rigid-ion Morse (force field) run on orthorhombic perovskite BTO, -2.4% uniaxial strain along [100], other dimensions held (remark: doubtful) finished: energy relative to the unstrained cell = 5.583 meV/atom, uniaxial stress, positive in tension = -6.091 GPa
MACE-MPA-0 (machine-learned potential) run on FeNiB (Fmmm, No. 69), -3% biaxial strain in the (010) plane, other dimensions held finished: energy relative to the unstrained cell = 28.27 meV/atom, mean in-plane stress, positive in tension = -18.21 GPa
PET-OMat-S (machine-learned potential) run on GdAgGe (P-62m), +1.6% biaxial strain in the (0001) plane, other dimensions held finished: energy relative to the unstrained cell = 5.152 meV/atom, mean in-plane stress, positive in tension = 2.288 GPa
PET-MAD-S 1.6 (machine-learned potential) run on CoNi3Si4 (R3, No. 146), -1% uniaxial strain along [0001] finished: energy relative to the unstrained cell = 0.413 meV/atom, uniaxial stress, positive in tension = -1.271 GPa